First-principles data

rev-vdW-DF2 run on reaction SiOH* → OH* + Si* on Mo/Si-terminated tetragonal MoSi2(110) (remark: the barrier may be too low, as DFT didn't follow the whole path) finished: O-Si distance in the transition state (breaking bond) = 2.48 Å, magnitude of the transition state's imaginary frequency (rigid slab) = 214 cm-1, net Bader charge on the adsorbate in the transition state = -0.27 e, zero-point correction to the forward barrier = -0.04 eV